Computed values

compound & system & theory & remark & shortest bond length Pd-Pd [Å] & longest bond length Pd-Pd [Å] & bond length Pd-N (to the adsorbate) [Å] & shortest bond length Pd-Si (to the adsorbate) [Å] & longest bond length Pd-Si (to the adsorbate) [Å] \\
\hline
adsorbate-free Pd(111) & surface Pd atom (bonded to 9 Pd, and to N and 3 Si of the adsorbate; 0.1 Å below the adsorbate-free surface's top heavy atom) beside reacted trisilylamine (split into H6NSi3 (on Pd) and 3 × H (on Pd)), θ = 0.95 nm⁻² & r2SCAN+rVV10 & other products may be lower & 2.68 & 2.82 & 2.30 & 2.64 & 2.68 \\